First-principles data

substitutional In at a lattice site 2.2 Å below the stepped Rh(211) surface; rev-vdW-DF2; Δz of In from the topmost clean-surface atoms (positive outward): -2.21 angstrom; shift of In from its lattice site: 0.02 angstrom; r(In–nearest Rh): 2.68 angstrom; partial charge on In from Bader analysis: 0.76 e; maximum host-atom displacement: 0.09 angstrom
In substituting for one Al atom at a depth of 2.1 Å in Al/Co-terminated CoAl(110); rev-vdW-DF2 (remark: run without spin, though it may be magnetic); Δz of In from the topmost clean-surface atoms (positive outward): -2.06 angstrom; shift of In from its lattice site: 0.06 angstrom; r(In–nearest Co): 2.49 angstrom; r(In–nearest Al): 2.87 angstrom; partial charge on In from Bader analysis: 0.18 e; maximum host-atom displacement: 0.16 angstrom